DFT results

r²SCAN gives Ni at the [001] Σ13 (320) symmetric tilt grain boundary in fcc Cu (one solute atom per 0.69 nm²) (remark: this method missed its lab check) a segregation energy from a substitutional site in bulk Cu (negative if bound) (most stable site) of 0.00 eV.